Calculated properties

TiNbAl<sub>4</sub> (space group #216), same cell size and shape as LuNbAl<sub>4</sub>
functional: DFT-r2SCAN
mean density of states in a window of roughly ±0.2 eV centred on E<sub>F</sub>: 0.493 states/eV per atom